DFT results

With DFT-PBEsol, we obtain for Lu incorporated on the Sr sublattice (LuSr) in B2CoO6Sr2 (space group C2/m) (1 in 6) (remark: not the ground state) a total magnetization of the cell of 8 μ_B and a maximum atom-resolved spin moment of 2.342 μ_B.